{"formula": "amorphous SiO2 with 4.1 OH per nm²", "case": "reaction O-H* + SiMe2(NMe2)2 → O-SiMe2(NMe2)* + HNMe2 (SiMe2(NMe2)2 = bis(dimethylamino)dimethylsilane), 1.45 nm² cell, gas at 10 Pa", "xc": "transition-state theory on HSE06-D3(BJ)//r2SCAN+rVV10", "remark": "r2SCAN+rVV10 missed its lab check on sticking probabilities; one patch of a glass that a learned potential made; the slab has a lower form", "Arrhenius activation energy Ea with the adsorbed state as initial state, T = 250 °C [eV]": 0.70, "log10 of the rate constant from the adsorbed state in s⁻¹ at 250 °C": 4.6, "lg(k_rev/s⁻¹), T = 250 °C": 0.2, "log10 of the reactive sticking probability at 250 °C": -4.0}